Simulation summary

DFT (r2SCAN) run on TaPt [Cmcm], +1.5% (010) biaxial strain finished: mean density of states in a window of roughly ±0.2 eV centred on E_F = 0.731 states/eV per atom, average Fermi velocity = 3.469 10⁵ m/s, strain energy per atom = 8.750 meV/atom, average in-plane normal stress (+ tensile, − compressive) = 5.604 GPa
TM run on FeBi2 [I4/mcm] finished: mean density of states in a window of roughly ±0.2 eV centred on E_F = 0.752 states/eV per atom, spin polarization near the Fermi level = -52.30 %, maximum site-projected spin moment = 2.552 μ_B